Computed values

With r2SCAN, we obtain for tetragonal Ba2CoPdN in P4/mmm, tetragonal an unscreened free-carrier plasma energy ħω_p of 1.78 eV, a minimum unscreened ħω_p over polarizations of 1.51 eV, a lowest plasmon energy of 8.85 eV, a total solar absorptance of an opaque surface of 57 %, a light transmittance τ_v of a 10 nm layer of 29 % and a width of the hyperbolic frequency range of 0.00 eV. Calculations on hexagonal CaAg6Ga4 in P-6m2, hexagonal with r2SCAN yield an unscreened free-carrier plasma energy ħω_p of 5.71 eV, a minimum unscreened ħω_p over polarizations of 5.26 eV, a lowest plasmon energy of 10.64 eV, a Q_LSP (−ε′/ε″) at 633 nm of 1.1, a total solar absorptance of an opaque surface of 24 % and a light transmittance τ_v of a 10 nm layer of 29 %. With r2SCAN, we obtain for orthorhombic Ti2As in Pnma, orthorhombic an unscreened free-carrier plasma energy ħω_p of 2.78 eV, a minimum unscreened ħω_p over polarizations of 2.38 eV, a lowest plasmon energy of 19.24 eV, a total solar absorptance of an opaque surface of 45 %, a light transmittance τ_v of a 10 nm layer of 25 % and a width of the hyperbolic frequency range of 0.00 eV. With r2SCAN, we obtain for hexagonal La3RuAl3Sn2 in P-62m, hexagonal an unscreened free-carrier plasma energy ħω_p of 2.41 eV, a lowest plasmon energy of 13.28 eV, a total solar absorptance of an opaque surface of 50 %, a light transmittance τ_v of a 10 nm layer of 20 %, a width of the hyperbolic frequency range of 0.00 eV and a mean ε2 over 800–2500 nm (interband only, no Drude term) of 21. Calculations on NbW2MoS8 in Pmm2 with r2SCAN+rVV10 yield an unscreened free-carrier plasma energy ħω_p of 1.68 eV, a minimum unscreened ħω_p over polarizations of 0.92 eV, a lowest plasmon energy of 9.21 eV, a threshold photon energy ħω_ib for interband absorption of 0.35 eV, a total solar absorptance of an opaque surface of 68 % and a light transmittance τ_v of a 10 nm layer of 50 %. Calculations on orthorhombic ScTaRu2 in Pmma, orthorhombic with r2SCAN yield an unscreened free-carrier plasma energy ħω_p of 3.93 eV, a minimum unscreened ħω_p over polarizations of 3.44 eV, a lowest plasmon energy of 12.48 eV, a total solar absorptance of an opaque surface of 46 %, a light transmittance τ_v of a 10 nm layer of 17 % and a width of the hyperbolic frequency range of 0.00 eV. With r2SCAN, we obtain for Pd6AuSb in P4/mmm an unscreened free-carrier plasma energy ħω_p of 4.68 eV, a minimum unscreened ħω_p over polarizations of 4.63 eV, a Q_LSP (−ε′/ε″) at 633 nm of 0.45, a total solar absorptance of an opaque surface of 35 %, a light transmittance τ_v of a 10 nm layer of 25 % and a width of the hyperbolic frequency range of 0.00 eV. Calculations on tetragonal BaAg2BSe4 in I-42m, tetragonal with r2SCAN yield an unscreened free-carrier plasma energy ħω_p of 2.24 eV, a lowest plasmon energy of 14.01 eV, a total solar absorptance of an opaque surface of 75 %, a light transmittance τ_v of a 10 nm layer of 88 %, a width of the hyperbolic frequency range of 0.00 eV and a mean ε2 over 800–2500 nm (interband only, no Drude term) of 8.3.